* tetragonal Pt2GaSi (P4/mmm): DFT (PBEsol) density of states N(E) averaged over approximately EF ± 0.2 eV 0.335 states/eV per atom, mean Fermi velocity ⟨vF⟩ 8.070 10⁵ m/s, intraband plasma frequency ωp (isotropic average) 6.597 eV, ωp (basal plane) 6.798 eV, c-axis unscreened plasma energy 6.175 eV, direction-averaged resistivity scaling figure of merit (ρ0λ) 10.05 10⁻¹⁶ Ω m²
* cubic CaLaInSn (F-43m): LDA (VWN) density of states N(E) averaged over approximately EF ± 0.2 eV 0.660 states/eV per atom, mean Fermi velocity ⟨vF⟩ 5.844 10⁵ m/s